## AlCu11 (C2/m)
hybrid DFT (HSE06) results
volume: 12 Å^3/atom

## Pb2HfTiO6 (P4/mmm)
rSCAN results
volume: 13 Å^3/atom

## KSrP (P4/nmm)
PET-OMAD-S+D3(BJ) (machine-learned potential) results
volume: 33 Å^3/atom

## TiTa5Ge3 (R3)
DFT (r2SCAN) results
volume: 18 Å^3/atom